Simulation summary

## tetragonal Sr5Au4Ge(101) slab (P4/mmm), 11.0 Å film
r²SCAN+SOC results
work function: 3.19 eV

## monoclinic In4Se3S (Pm)
MACE-MPA-0+D3(BJ) (machine-learned potential) results
bulk modulus: 30 GPa

## cubic MoAl12 (Im-3), point defect Al_{Mo}^0, 52-atom cell, Mo-rich
HSE06 hybrid DFT results
remark: doubtful: it includes the strain energy of another functional's geometry
formation energy: 2.56 eV

## monoclinic cadmium stannate (C2/m)
DFT (PBEsol) results
lattice constant a: 11.04 Å
lattice constant b: 3.282 Å
lattice constant c: 5.708 Å

## Ba3W2O9 (R-3c), Sc substituting for Ba, 1 in 6
HSE06 hybrid DFT results
change in volume per atom: 1.185 %

## rhombohedral MnFeNi2 (R3m)
r2SCAN meta-GGA results
net magnetic moment: 1.94 μB per atom

## VMo3Ge5Si3 (Pm), neutral Si vacancy (next to 3 Ge, 4 Mo, 2 Si and 1 V), 24-atom cell, from the pure elements
SevenNet-l3i5 (machine-learned potential) results
formation energy: 1.88 eV

## orthorhombic RuIrCu2Al8 (C222), point defect Vac_{Cu}^0 (next to 8 Al and 2 Ru), 36-atom cell
HLE17 results
density of states within about 0.4 eV of the Fermi level: 0.389 states/eV per atom

## SrGa2O4 (Ama2), neutral O interstitial, 42-atom cell, from the pure elements
DFT-LDA results
remark: doubtful: it includes the strain energy of another functional's geometry
formation energy: 1.55 eV

## tetragonal Ag4Zn5Al(110) slab (P4/mmm), 3.9 Å film
DFT-LDA results
remark: doubtful: it includes the strain energy of another functional's geometry
surface energy: 1.20 J/m²

## trigonal Sn3S5Se (P31m), free-standing 2D crystal, 1 layer
r²SCAN+D3(BJ) results
hole mass (harmonic mean over directions): 0.484 m_e

## Rh3Bi2S2 (R-3m), neutral Rh vacancy, 28-atom cell, from the pure elements
WC results
remark: doubtful: it includes the strain energy of another functional's geometry
formation energy: 0.33 eV

## trigonal SrMgZn2Ge2(11-20) slab (P-3m1), 6.4 Å film
GAM results
remark: doubtful: it includes the strain energy of another functional's geometry
surface energy: 0.46 J/m²

## monoclinic TiNbWAl9 (Cm)
rSCAN results
density of states within about 0.4 eV of the Fermi level: 0.213 states/eV per atom

## rhombohedral Cs3TeO3F3 (R3)
HSEsol results
calculated widest gap near the Fermi level: 5.012 eV
calculated gap between filled and empty levels: 5.012 eV

## MgY2Se3, (001) film, about 9 Å thick (on the ordered crystal's own axes), with Lu for the outermost Y
HSE06 hybrid DFT results
work function: 2.18 eV